| crystal | space group | case | functional | ionization potential [eV] |
|---|---|---|---|---|
| ordered Ga₀.₅Al₀.₅N(010) surface | No. 8 | 6.3 Å thick film | PBE+D3 | 5.8 |
| Ga5P2As3 | Imm2 | (100) surface, 7.9 Å film | PBEsol+D3(BJ) | 5.1 |
| hafnium dioxide(100) surface | No. 137 | 8.9 Å thick film | PBE | 5.1 |
| PdCs₂I₆(100) surface | No. 139 | 17.7 Å thick film | PBEsol | 5.8 |